PdPt2Fe3 (P4/mmm); PBEsol+SOC; magnetic moment 1.6 μB per atom
CrInScF6 (C2), (100) face, 11.6 Å film; GGA-PBEsol; magnetic moment 0.4 μB per atom
RhIr2Fe (I4/mmm), (100) face, 5.7 Å film; HSE03; magnetic moment 1.2 μB per atom
FeLaF6 (Fm-3m), (001) face, 4.3 Å film; EV93; magnetic moment 0.6 μB per atom
NiAu6Nb (P4/mmm); optB88-vdW; magnetic moment 0.0 μB per atom
Ni3Pd (P4/mmm), (110) face, 5.5 Å film; mBEEF; magnetic moment 0.7 μB per atom
CoPtCu3 (Cm); r²SCAN+rVV10; magnetic moment 0.4 μB per atom
NiAgCu2 (R3m), (11-20) surface, 6.6 Å film; GGA-PBEsol; magnetic moment 0.1 μB per atom
Mn2Rh3Sb (P-3m1), (10-10) surface, 11.3 Å film; r2SCAN meta-GGA; magnetic moment 1.5 μB per atom
GaZnNi4Hf2, (10-10) surface slab, about 10 Å thick, with Co for the outermost Ni; GGA-PBEsol; magnetic moment 0.1 μB per atom
Zn2Pd3Pt2, (100) surface slab, about 13 Å thick (on the ordered crystal's own axes), with Ni for the outermost Pd; vdW-DF-cx; magnetic moment 0.1 μB per atom
NiCO5 (P1), two-dimensional (2D) nanosheet, 1 layer; HSE06 hybrid DFT (remark: doubtful: the run may have ended in a false, metastable or unconverged electronic or spin state); magnetic moment 0.3 μB per atom
Al4CoIr5, (110) surface slab, about 8 Å thick, with Rh for the outermost Co; r2SCAN meta-GGA; magnetic moment 0.2 μB per atom
CoRh (I41/amd); HSE06 hybrid DFT; magnetic moment 1.5 μB per atom
Ti2NbPt3 (Imma); GGA-PBEsol; magnetic moment 0.0 μB per atom
PdRh2Ir4Cr (P-4m2); GGA-PBEsol (remark: doubtful); magnetic moment 0.0 μB per atom